Simulation summary

Compound	Method	Remark	Result
surface reaction RuOF4(ads) + Al(ads) → RuOF3(ads) + AlF(ads) on Ru(0001)	rev-vdW-DF2	further bonds break past the saddle	breaking Ru-F bond distance at the TS 2.01 angstrom; F-Al bond length in the transition state (forming bond) 2.58 angstrom; imaginary frequency of the transition state (magnitude, rigid slab) 125 cm^-1; net Bader charge of the adsorbate at the transition state -0.59 e
*RuF5 → *RuF4 + *F on RuAl(100) (Al-terminated)	rev-vdW-DF2	it probably has a faster way to split	breaking Ru-F bond distance at the TS 2.79 angstrom; imaginary frequency of the transition state (magnitude, rigid slab) 184 cm^-1; net Bader charge of the adsorbate at the transition state -3.33 e; ZPE correction to the forward barrier -0.04 eV